DFT results

*(CH3)3CNH2 → *CH3C(CH2)(CH3)NH2 + *H on C6H6*-precovered Mo(110), 1.7 C6H6* nm⁻² (1.75 nm² cell) was studied in harmonic transition-state theory on RPBE//rev-vdW-DF2 (remark: may be too fast, as any rise to the separated fragments isn't counted), where its log10 of the forward rate constant in s⁻¹ (200 °C) equals 3.4, its log10 of the forward rate constant in s⁻¹ (300 °C) equals 5.0 and its log10 of the forward rate constant in s⁻¹ (400 °C) equals 6.1.